First-principles data

Formula & Space group & System & Functional & Remark & Mean density of states in a window of roughly ±0.2 eV centred on E$_{F}$ [states/eV per atom] & Average Fermi velocity [10⁵ m/s] & Strain-induced change in total energy [meV atom⁻¹] & σ (uniaxial, tension positive) [GPa] \\
\hline
S$_{2}$WZr & Pmm2 & -3% uniaxial strain along [010] & GFN1-xTB (tight binding) & doubtful: it relaxed to a cell whose proportions differ from the given one's by over 8% & 0.813 & 2.001 & 5.443 & -2.456 \\